First-principles data

crystal  space group  functional  calculated least direct gap [eV]  density [g/cm³]  energy above competing phases [meV/atom]
Zr5Ce3O16  C222  r2SCANh  3.15  6.49  45